Simulation summary

crystal & case & method & remark & infrared intensity per cell for polarization perpendicular to the surface [km/mol] \\
\hline
Q³ α-cristobalite SiO$_{2}$(101) surface (4.9 SiOH nm⁻²) & band of the skeletal bend at C bonded to three C and Ru (mixed with the symmetric Ru-C stretch of C bonded to three C and Ru; C-C stretch of CH3 bonded to C; the 2nd highest in wavenumber of 4 such; one mode per cell) at the reacting site after the step O-H* + Ru(EtCp)(dmpd) → O-Ru(dmpd)* + EtCpH (dmpd = 2,4-dimethylpentadienyl), 1.6 nm² cell & r2SCAN+rVV10 & not checked against measurements; the product may have lower forms & 0.0 \\